Computed values

crystal & symmetry & system & theory & remark & result \\
\hline
silicon & - & As–Pt complex ($\mathrm{As_{Si}}$–$\mathrm{Pt_{Si}}$), charge 0, spin 1/2, about Cs symmetry, nucleus: Si with 1 Pt at 2.33 Å and 3 Si at 2.33 to 2.40 Å, 2.33 Å from the atom with the most spin, mean of 2 alike & DD-PBE0 on HSE06 geometries & - & net spin within the atom's Voronoi cell 0.144 electrons \\
4H-silicon carbide & P6$_{3}$mc, hexagonal & N–P complex ($\mathrm{N_{C}}$–$\mathrm{P_{C}}$), 4H polytype, charge +1, spin 1/2, on the hexagonal site of C and the hexagonal site of C, about C1 symmetry, nucleus: Si with 4 C at 1.87 to 1.89 Å, 2.76 Å from the atom with the most spin & HSE06 & sensitive to the k-mesh & net spin within the atom's Voronoi cell 0.047 electrons; PAW-sphere s spin population of the atom 0.003 electrons; p-orbital spin population in the atom's PAW sphere 0.002 electrons; d-orbital spin population in the atom's PAW sphere 0.009 electrons \\
β-silicon nitride & - & interstitial Ti, charge +2, spin 1, about S6 symmetry, nucleus: Si with 4 N at 1.72 to 1.78 Å, 3.47 Å from the atom with the most spin, mean of 6 alike & DD-PBE0 on HSE06 geometries & - & net spin within the atom's Voronoi cell 0.002 electrons \\
zinc-blende Si$_{0.5}$Ge$_{0.5}$ & F-43m, cubic & Si vacancy, an ordered alloy, charge -2, spin 1, about C3v symmetry, nucleus: Si with 4 Ge at 2.40 Å, 6.2 Å from the atom with the most spin, mean of 3 alike & DD-PBE0 on HSE06 geometries & the ground state is unsure & net spin within the atom's Voronoi cell 0.012 electrons \\